DFT results

formula, case, theory, remark, barrier to reach the tetragonal phase [meV per formula unit]
polar Pca2₁ ZrO₂ with anion-site C at 3.12% and charge-compensating O vacancies at 3.12% of the O sites, "stress-free, Zr32C2O60 cell, uniform polarization reversal through the tetragonal structure", HSE06 on r2SCAN+rVV10 geometries, not checked against measurements; the reversed state isn't stable, 15.6